First-principles data

K₂MnBr₆ in #87; r²SCAN+rVV10; bulk modulus K 19 GPa
SrMoF4 in I4/mcm; r²SCAN+U; current spin polarization P (maximized over direction) 0.0 %; maximum altermagnetic spin splitting 0.00 eV; average altermagnetic (AM) splitting of opposite-spin bands 0.000 eV; energy of the lowest non-altermagnetic order relative to the lowest altermagnetic order -15.7 meV per magnetic atom
La₄Gd₂Pb₂C in #139; r²SCAN+rVV10; maximum on-site magnetic moment 7.07 μ_B; volume magnetization μ_0M 0.00 T; absolute value of the spin polarization at E_F 0.0 %; energy gain of the FM state over the most stable alternative spin configuration -30 meV per magnetic atom
PbTi(AsO₄)₂ in #12; HSE06 hybrid DFT; calculated minimum vertical gap between the valence and conduction bands 4.08 eV
LuHf₂TaO₈ in #42; r2SCAN meta-GGA; average volume per atom 11.5 Å³/atom
Sr3RuN3 in P63/m; r2SCAN meta-GGA; calculated electronic band gap 0.00 eV
InVO4 in Cmcm; r²SCAN+rVV10; D_calc 4.77 g/cm^3; decomposition energy (negative if stable) -57 meV atom⁻¹; E_coh per atom 5.48 eV per atom; vs lab value: InVO4 (phase not stated): density 4.61 g/cm³ (crystalline phase)
LiFeO2 in Imma; r²SCAN+U; D_calc 4.46 g/cm^3; decomposition energy (negative if stable) 70 meV atom⁻¹; vs lab value: LiFeO2 (cubic, Fm-3m): density 4.368 g/cm³ (single crystal)
BaLuF₅ in #140; r2SCAN meta-GGA; formation energy -4.31 eV per atom
LiNbI₂Br₄ in #5; HSE06 with spin-orbit coupling; calculated electronic band gap 1.48 eV
CaU₃O₁₀ in #1; r2SCAN meta-GGA; shear modulus 37 GPa; Young's modulus E 91 GPa
C15 LaAl₂; DFT (PBE); total magnetic moment per atom 0.00 μ_B/atom